DFT results

Q: What does DFT (r2SCAN) give for a neutral As vacancy (site 5 of 5) in In4GaAs5 (Cm) (30-atom cell)?
A: The calculated HOMO-LUMO gap is 0.000 eV.

Q: What does DFT (r2SCAN) give for Ba2SnBiO6 (Fm-3m)?
A: The N(E) within ~0.4 eV of E_F is 0.108 states/eV per atom.